formula; case; method; remark; W–N separation at the saddle point for the bond that forms [Å]; W–C separation at the saddle point for the bond that breaks [Å]; lower bound on ν_imag of the transition state [cm⁻¹]; ZPE correction to ETS (reference: separated reactants) [eV]
amorphous Si₃N₄ with surface densities of 4.3 NH₂ and 4.3 NH per nm²; reaction W(CO)6 → W(CO)5* + CO, slab cell with a surface area of 1.16 nm²; r2SCAN+rVV10; "one patch of a glass that a learned potential made; the slab has a lower form"; 2.79; 2.59; 140; 0.00